[r2SCAN meta-GGA] hexagonal InSb (P-6m2): computed E_gap = 0.00 eV; vs experiment: InSb (zincblende, F-43m): band gap 0.17 eV (300 K)